O at an interstitial site in amorphous In-Ga-Zn oxide (In:Ga:Zn = 3:2:1 at. ratio), at a site where it rests at charge 0 as a peroxide ion, with O bonded to Ga at 1.94 Å, Ga at 2.00 Å, and O bonded to Zn at 1.97 Å, Zn at 2.35 Å | HISS (remark: a learned potential made the glass; not checked against measurements, and a related check on crystals missed; a single hole may be bound too weakly; one site in one model) | (0/1-) charge transition level below the CBM: 1.15 eV | (1-/2-) charge transition level below the CBM: 1.36 eV | (0/1-) charge transition level above the VBM: 2.30 eV | (1-/2-) charge transition level above the VBM: 2.09 eV
a-Ga2O3 with interstitial O, site that at defect charge 0 hosts a peroxo group, with two O–Ga bonds of 1.95 and 1.97 Å from one O and two of 1.91 and 2.03 Å from the other | HISS (remark: a learned potential made the glass; not checked against measurements, and a related check on crystals missed; one site in one model) | (0/2-) charge transition level below the CBM: 1.94 eV | (0/2-) charge transition level above the VBM: 2.71 eV
O vacancy in low-density a-InGaZnO4 (density 4.75 g/cm³), 168-atom supercell, sample 8 | r2SCAN (remark: a learned potential made the glass; not checked against measurements; the RPA puts such levels lower in energy; corrected for the glass's own relaxation) | energy separation EC − ET for the +2/0 transition between the lowest-energy sites of the two charge states: -0.15 eV
two H trapped at one O vacancy in amorphous In–Ga–Zn–O with an In:Ga:Zn cation ratio of 1:1:2, mean of the values at the individual sites | r2SCAN (remark: a learned potential made the glass; not checked against measurements; the RPA puts such levels lower in energy) | (2+/0) charge transition level below the CBM: -0.57 eV | thermodynamic transition level ε(+2/0) measured downwards from the CBM, after any downhill hop in each charge state: -0.49 eV
nitrogen substituting for oxygen in amorphous indium zinc oxide with In:Zn = 1:5, on a fourfold-coordinated O site with Zn neighbors at 1.95, 1.96, 1.96 and 2.01 Å in the defect-free host | DD-PBE0 (remark: a learned potential made the glass; not checked against measurements, and a related check on crystals missed; one site in one model) | (1+/1-) charge transition level below the CBM: 0.93 eV | (1+/1-) charge transition level above the VBM: 1.76 eV
chlorine substituting for oxygen in amorphous indium zinc oxide with In:Zn = 1:2, O site, d(O–Zn) = 2.02, 2.04 Å and d(O–In) = 2.09, 2.16 Å in the pristine structure | HSE06 (relaxed in HSE06) (remark: a learned potential made the glass; not checked against measurements; one site in one model) | (1+/1-) charge transition level below the CBM: -1.24 eV
(O2)_i in a-InZnO (In:Zn = 5:1), site: beside a void, form at q = 0: triplet O2, metal bonds: none on either O | DD-PBE0 (remark: a learned potential made the glass; not checked against measurements, and a related check on crystals missed; one site in one model) | (0/2-) charge transition level below the CBM: 0.74 eV
(O2)_i in a-InGaO (In:Ga = 3:1), adjacent to a void, where the charge 0 state is a triplet O2 molecule with one O bound to In (2.49 Å) and one bound to no metal | HSE06 (relaxed in HSE06) (remark: a learned potential made the glass; not checked against measurements, and a related check on crystals missed; one site in one model) | (0/2-) charge transition level below the CBM: 0.13 eV | (0/1-) charge transition level below the CBM: 0.30 eV | (1-/2-) charge transition level below the CBM: -0.04 eV